| Compound | System | Theory | Remark | Binding energy Eb of the fluorine 1s level with respect to the vacuum level of the surface without adsorbates (calibrated to one measured line) [eV] |
|---|---|---|---|---|
| α-cristobalite SiO2(101) with 4.9 Si-CH3 per nm² | F atom (in CHF2; bonded to C; one of 2 alike) of reacted CF2 (turned into CHF2 (with H from the slab, on C)), coverage 0.61 per nm² | PBEsol ΔSCF on r²SCAN+rVV10 geometries | its lab check passed, but had no case like this; other products may be lower | 691.83 |
| fluorinated monoclinic HfO2(-111) with a surface F density of 18.3 × 10¹⁴ cm⁻² | surface F atom (bonded to Hf, and to Al of the adsorbate; 0.1 Å above the adsorbate-free surface's top heavy atom) beside intact adsorbed AlCl3, coverage 0.76 per nm² | HSE06 ΔSCF on r²SCAN+rVV10 geometries | its lab check passed, but had no case like this; the surface is metastable, as it has a lower form; a bond of the surface opens | 693.58 |